DFT results

hexagonal B$_4$NbW (P$\bar{6}$m2), neutral missing Nb atom ($\mathrm{v_{Nb}}$), 48-atom cell, chemical potentials of the pure elements by DFT (PBE) => formation energy 4.58 eV
trigonal As$_2$GaIn$_2$Sb (P$\bar{3}$m1), neutral missing As atom ($\mathrm{v_{As}}$), (0001) biaxial strain ε = -0.8% (indexed on the ordered crystal's axes), 24 atoms per cell, elemental reference states by DFT (PBE) => formation energy 0.18 eV
Ti2HfCN2 (P-3m1), neutral Hf vacancy, 24-atom cell, from the pure elements by PET-MAD-S 1.6 (machine-learned potential) => formation energy 3.56 eV
trigonal ordered Cd$_{0.5}$Hg$_{0.25}$Zn$_{0.25}$Te (P3m1), neutral Hg-on-Zn antisite defect ($\mathrm{Hg_{Zn}}$), 32-atom cell, chemical potentials of the pure elements by DFT-LDA (remark: doubtful: it includes the strain energy of another functional's geometry) => formation energy 0.25 eV